Calculations on CaZrO3 (Amm2) with HSE06+BSE yield an EB of the lowest-lying direct exciton of 0.637 eV, a lowest bright exciton energy of 5.040 eV, a reflectance R at λ = 589 nm of 12.36 % and a refractive index n (λ = 589 nm) of 2.084. As measured, CaZrO3 (orthorhombic perovskite, Pnma) has a refractive index of 2.05 (at 589 nm, least principal value).
Calculations on CaLa2O4 (Fd-3m) with CAM-B3LYP yield a B0 of 97 GPa.
Calculations on CaCrRh2 (P4/mmm) with LDA yield a magnetization M of 0.40 Bohr magnetons per atom.
With r2SCAN, we obtain for LaRhNiSnSb (P4/nmm) an atomic volume of 20.7 A^3/atom.
With r2SCAN, we obtain for La2RhPt3Sn4 (P-4m2) an a-axis lattice constant of 4.573 Å, a c of 10.77 Å, a mass density of 10.62 g/cm^3, an average nearest-neighbor distance ⟨dNN⟩ of 2.815 Å, a minimum first-shell coordination distance d_min of Rh of 2.654 Å and a maximum first-shell Rh–neighbour separation r_max of 2.654 Å.
Calculations on Ga4N2PAs (P3m1) with MS-PBEl yield a D(E) averaged from about 0.2 eV below to about 0.2 eV above EF of 0.080 states/eV per atom.
With PBEsol+DMFT, we obtain for TiWPt2Al4 (Pmm2) a highest long-lived on-site d-electron moment in the paramagnetic (PM) phase of 0.158 μ_B, a largest instantaneous d-electron local moment of 1.647 μ_B and a QP mass enhancement of 1.066.
Calculations on CsLi2Cl3 (P-4m2) with SevenNet-0 (machine-learned potential) (remark: without LO-TO splitting) yield a maximum zone-center phonon frequency (no LO-TO splitting) of 351 cm^-1.